DFT results

DFT (r2SCAN) run on rhombohedral magnesium orthotellurate (Mg3TeO6) (R-3) finished: lattice contribution to the thermal conductivity at 300 K, maximized over direction (Boltzmann equation, r2SCAN functional) = 8.41 W/m·K
DFT (r2SCAN) run on V3Ni7 (C2/m) finished: net magnetic moment μ = 0.30 μ_B/atom